compound	space group	case	functional	E_form [eV atom⁻¹]
Cd3S2Se	Cc, no. 9	-	PET-MAD-S 1.6 (machine-learned potential)	-0.80
Ti6AlSn	P-3m1, no. 164	2 + 2 superlattice	DFT-PBEsol	-0.32
WPtCu	P4/nmm, no. 129	-	MACE-MPA-0 (machine-learned potential)	-0.16
NbPt3	I4/mmm, no. 139	-	hybrid DFT (HSE06)	-0.81